r²SCAN run on MnNi5AlGa (space group #42) (remark: doubtful: it includes the strain energy of another functional's geometry) finished: E_mix (ref. MnNi5Ga2 and MnNi5Al2, both I4/mmm) = -2.787 meV/atom